monoclinic ordered PbS0.5Se0.25Te0.25 (Cm, no. 8) / PET-MAD-S 1.6 (machine-learned potential) / heat of formation -0.6 eV atom⁻¹
hexagonal ordered Sc2In0.5Ga0.5 (P-6m2, no. 187) / GGA-PBE / heat of formation -0.4 eV atom⁻¹
orthorhombic ordered SrIn0.5Al3.5 (C222, no. 21) / PET-OMat-S (machine-learned potential) / heat of formation -0.2 eV atom⁻¹
trigonal Zn2MgTe3 (P3m1, no. 156) / GGA-PBEsol / heat of formation -0.5 eV atom⁻¹
alpha-gallium(III) oxide / SevenNet-0 (machine-learned potential) / heat of formation -1.9 eV atom⁻¹; vs measured: Ga2O3 (C2/m): formation enthalpy -1080 kJ/mol, or -2.24 eV/atom (298 K)
orthorhombic Si9C (Imm2, no. 44) / GGA-PBEsol / heat of formation 0.1 eV atom⁻¹
rhombohedral Al4CuRu (R-3m, no. 166) / GGA-PBE / heat of formation -0.3 eV atom⁻¹
PtSnSe4, sheet / MACE-MPA-0 (machine-learned potential) / heat of formation -0.3 eV atom⁻¹